{"compound": "Sr₂PtIrO₆", "space_group": "C2/m", "system": "Sr 3d photoelectron line, reference: strontium, in space group 225", "method": "DFT (r2SCAN)", "electron binding energy with the valence band edge Ev taken as zero [eV]": 131.81, "core-electron binding energy shift (ΔCEBE) [eV]": -2.39, "ΔBE (initial-state contribution) [eV]": -3.44, "screening correction to the initial-state core-level shift [eV]": 1.04}
{"compound": "CaMoO₄", "space_group": "C2/m", "system": "Mo 3d photoelectron line, reference: molybdenum, in space group 229", "method": "DFT (r2SCAN)", "electron binding energy with the valence band edge Ev taken as zero [eV]": 229.68, "core-electron binding energy shift (ΔCEBE) [eV]": 1.78, "ΔBE (initial-state contribution) [eV]": -0.64, "screening correction to the initial-state core-level shift [eV]": 2.42}
{"compound": "SnNb₂O₆", "space_group": "C2/c", "system": "O 1s photoelectron line, reference: IrO2, in space group 136", "method": "DFT (r2SCAN)", "electron binding energy with the valence band edge Ev taken as zero [eV]": 529.09, "core-electron binding energy shift (ΔCEBE) [eV]": -0.91, "ΔBE (initial-state contribution) [eV]": -1.94, "screening correction to the initial-state core-level shift [eV]": 1.03}
{"compound": "InGa₇As₈", "space_group": "F-43m", "system": "As 3d photoelectron line, reference: arsenic, in space group 166", "method": "DFT (r2SCAN)", "electron binding energy with the valence band edge Ev taken as zero [eV]": 40.45, "core-electron binding energy shift (ΔCEBE) [eV]": -1.25, "ΔBE (initial-state contribution) [eV]": -1.52, "screening correction to the initial-state core-level shift [eV]": 0.27}
{"compound": "Zr₃SnO₈", "space_group": "P-43m", "system": "O 1s photoelectron line, reference: IrO2, in space group 136", "method": "DFT (r2SCAN)", "electron binding energy with the valence band edge Ev taken as zero [eV]": 527.74, "core-electron binding energy shift (ΔCEBE) [eV]": -2.26, "ΔBE (initial-state contribution) [eV]": -3.71, "screening correction to the initial-state core-level shift [eV]": 1.45}
{"compound": "ScSb₃Te₆", "space_group": "R-3m", "system": "Sb 3d5/2 photoelectron line", "method": "hybrid DFT (HSE06)", "electron binding energy with the valence band edge Ev taken as zero [eV]": 525.80}
{"compound": "YSc₃O₆", "space_group": "Ia-3", "system": "O 1s photoelectron line, reference: IrO2, in space group 136", "method": "DFT (r2SCAN)", "electron binding energy with the valence band edge Ev taken as zero [eV]": 527.67, "core-electron binding energy shift (ΔCEBE) [eV]": -2.33, "ΔBE (initial-state contribution) [eV]": -3.94, "screening correction to the initial-state core-level shift [eV]": 1.61}
{"compound": "Al2WO6", "space_group": "P42/mnm", "system": "O 1s core level", "method": "hybrid DFT (HSE06)", "electron binding energy with the valence band edge Ev taken as zero [eV]": 527.45}
{"compound": "Ga₇BN₈", "space_group": "Cm", "system": "B 1s photoelectron line", "method": "hybrid DFT (HSE06)", "electron binding energy with the valence band edge Ev taken as zero [eV]": 189.04}
{"compound": "wurtzite-derived Zn₂PN₃", "system": "Zn 2p3/2 photoelectron line", "method": "hybrid DFT (HSE06)", "electron binding energy with the valence band edge Ev taken as zero [eV]": 1017.33}
{"compound": "wurtzite-stannite Cu₂ZnSiSe₄", "system": "Si 2p3/2 photoelectron line", "method": "hybrid DFT (HSE06)", "electron binding energy with the valence band edge Ev taken as zero [eV]": 100.78}
{"compound": "BaPdF4", "space_group": "I4/mcm", "system": "Ba 3d5/2 core level", "method": "hybrid DFT (HSE06)", "electron binding energy with the valence band edge Ev taken as zero [eV]": 773.89}
{"compound": "orthorhombic MgSiN₂", "space_group": "Pna2₁", "system": "N 1s photoelectron line", "method": "hybrid DFT (HSE06)", "electron binding energy with the valence band edge Ev taken as zero [eV]": 394.17}
{"compound": "Sb₂TeSe₂", "space_group": "R3m", "system": "Se 3d photoelectron line, reference: 2H-NbSe2, in space group 194", "method": "DFT (r2SCAN)", "electron binding energy with the valence band edge Ev taken as zero [eV]": 53.52, "core-electron binding energy shift (ΔCEBE) [eV]": 0.42, "ΔBE (initial-state contribution) [eV]": 0.53, "screening correction to the initial-state core-level shift [eV]": -0.10}
{"compound": "CdSnP₂ chalcopyrite", "system": "Cd 3d5/2 photoelectron line", "method": "hybrid DFT (HSE06)", "electron binding energy with the valence band edge Ev taken as zero [eV]": 401.92}
{"compound": "CsNaSnO3", "space_group": "Cmcm", "system": "Na 1s core level", "method": "hybrid DFT (HSE06)", "electron binding energy with the valence band edge Ev taken as zero [eV]": 1067.75}
{"compound": "CdI2-type SnSe₂", "system": "Sn 3d5/2 photoelectron line", "method": "hybrid DFT (HSE06)", "electron binding energy with the valence band edge Ev taken as zero [eV]": 482.43}
{"compound": "Ba4Zr3TiO12", "space_group": "I4mm", "system": "Ba 3d core level, reference: barium, in space group 229", "method": "DFT (r2SCAN)", "electron binding energy with the valence band edge Ev taken as zero [eV]": 777.94, "core-electron binding energy shift (ΔCEBE) [eV]": -2.56, "ΔBE (initial-state contribution) [eV]": -4.35, "screening correction to the initial-state core-level shift [eV]": 1.79}
{"compound": "Ca₂CuO₃", "space_group": "Immm", "system": "Ca 2p photoelectron line, reference: calcium, in space group 225", "method": "DFT (r2SCAN)", "electron binding energy with the valence band edge Ev taken as zero [eV]": 344.92, "core-electron binding energy shift (ΔCEBE) [eV]": -1.28, "ΔBE (initial-state contribution) [eV]": -3.44, "screening correction to the initial-state core-level shift [eV]": 2.15}
{"compound": "B1 YN", "system": "N 1s photoelectron line", "method": "hybrid DFT (HSE06)", "electron binding energy with the valence band edge Ev taken as zero [eV]": 393.84}
{"compound": "Bi₂GeTe₄", "space_group": "R-3m", "system": "Te 3d photoelectron line, reference: NiTe2, in space group 164", "method": "DFT (r2SCAN)", "electron binding energy with the valence band edge Ev taken as zero [eV]": 572.13, "core-electron binding energy shift (ΔCEBE) [eV]": -0.49, "ΔBE (initial-state contribution) [eV]": -0.82, "screening correction to the initial-state core-level shift [eV]": 0.34}
{"compound": "SrNb₂V₂O₁₁", "space_group": "Cm", "system": "Sr 3d5/2 photoelectron line", "method": "hybrid DFT (HSE06)", "electron binding energy with the valence band edge Ev taken as zero [eV]": 129.62}
{"compound": "triclinic Mg₂V₂O₇", "system": "O 1s photoelectron line, reference: IrO2, in space group 136", "method": "DFT (r2SCAN)", "electron binding energy with the valence band edge Ev taken as zero [eV]": 527.92, "core-electron binding energy shift (ΔCEBE) [eV]": -2.08, "ΔBE (initial-state contribution) [eV]": -3.55, "screening correction to the initial-state core-level shift [eV]": 1.47}
{"compound": "ZrSe₃", "space_group": "P2₁/m", "system": "Zr 3d photoelectron line, reference: zirconium, in space group 194", "method": "DFT (r2SCAN)", "electron binding energy with the valence band edge Ev taken as zero [eV]": 180.04, "core-electron binding energy shift (ΔCEBE) [eV]": 1.24, "ΔBE (initial-state contribution) [eV]": 0.57, "screening correction to the initial-state core-level shift [eV]": 0.67}
{"compound": "Ba3Lu4O9", "space_group": "R3", "system": "O 1s core level, reference: IrO2, in space group 136", "method": "DFT (r2SCAN)", "electron binding energy with the valence band edge Ev taken as zero [eV]": 527.76, "core-electron binding energy shift (ΔCEBE) [eV]": -2.24, "ΔBE (initial-state contribution) [eV]": -3.75, "screening correction to the initial-state core-level shift [eV]": 1.51}
{"compound": "CuIn₂AsTe₂", "space_group": "I-4m2", "system": "Cu 2p3/2 photoelectron line", "method": "hybrid DFT (HSE06)", "electron binding energy with the valence band edge Ev taken as zero [eV]": 929.93}
{"compound": "YScO₃", "space_group": "Ibca", "system": "O 1s photoelectron line", "method": "hybrid DFT (HSE06)", "electron binding energy with the valence band edge Ev taken as zero [eV]": 526.12}
{"compound": "chalcopyrite ZnGeAs₂", "system": "Zn 2p3/2 photoelectron line", "method": "hybrid DFT (HSE06)", "electron binding energy with the valence band edge Ev taken as zero [eV]": 1018.63}
{"compound": "LaY₃O₆", "space_group": "Ia-3", "system": "Y 3d5/2 photoelectron line", "method": "hybrid DFT (HSE06)", "electron binding energy with the valence band edge Ev taken as zero [eV]": 153.06}
{"compound": "BaMn₂(P₂O₇)₂", "space_group": "P-1", "system": "Mn 2p3/2 photoelectron line", "method": "r2SCAN+U", "electron binding energy with the valence band edge Ev taken as zero [eV]": 642.15}
{"compound": "MgSiAsP", "space_group": "Cc", "system": "Si 2p photoelectron line, reference: silicon, in space group 227", "method": "DFT (r2SCAN)", "electron binding energy with the valence band edge Ev taken as zero [eV]": 99.67, "core-electron binding energy shift (ΔCEBE) [eV]": 0.88, "ΔBE (initial-state contribution) [eV]": 0.73, "screening correction to the initial-state core-level shift [eV]": 0.15}
{"compound": "Sr₅Nb₄O₁₅", "space_group": "P-3c1", "system": "O 1s photoelectron line", "method": "hybrid DFT (HSE06)", "electron binding energy with the valence band edge Ev taken as zero [eV]": 526.23}